[PBEsol on HSE06 geometries] monoclinic ZrO2 (space group P21/c), Ga on Zr's site next to a vacancy of O, charge -2, spin 1/2, on the O site with 3 Zr at a mean 2.09 Å, about C1 symmetry, nucleus: Zr with 6 O at 2.11 to 2.26 Å, with the most spin (remark: not checked against measurements): ⁹¹Zr nuclear quadrupole coupling constant (NQCC) = -48.8 MHz